Computed values

| Compound | Space group | Method | Shear modulus [GPa] | E [GPa] |
|---|---|---|---|---|
| CaMn3O14P4 | P21/c | r²SCAN+U | 43 | 111 |
| Ag2AlPd2 | I4/mmm | DFT (r2SCAN) | 48 | 128 |
| GePd2 | I4/mmm | DFT (r2SCAN) | 40 | 109 |
| As3In4P | P-43m | DFT (r2SCAN) | 30 | 77 |
| La4PbSe3 | I4/mmm | r²SCAN+rVV10 | 36 | 91 |
| Li2Mn2O3 | R-3m | r²SCAN+U | 65 | 167 |
| CrGeO4 | I41md | DFT (r2SCAN) | 138 | 352 |
| AlSi7Ti4 | Pmm2 | DFT (r2SCAN) | 117 | 273 |